Simulation summary

C6Ge3Ta2Ti [No. 156], on the lattice of Ta2TiSi3C6 by HSE06 => calculated electronic band gap 0.00 eV
C4H8N3O4P [No. 1] by HSE06+D3 => calculated electronic band gap 4.62 eV